Computed values

optB88-vdW predicts that a neutral vacant germanium site (site 3 of 5) in orthorhombic ordered Ge$_{0.875}$Si$_{0.125}$ in #35 (germanium-rich, 32 atoms/cell) (remark: doubtful: it includes the strain energy of another functional's geometry) has a formation enthalpy of 1.69 eV.

PBE+D3(BJ) predicts that neutral antisite titanium on the tin sublattice in trigonal SnTiSe$_{4}$ in #164 (24 atoms per supercell) has a mean outward NN displacement Δr around the defect of -0.110 Å and a largest host-atom relaxation distance of 0.114 Å.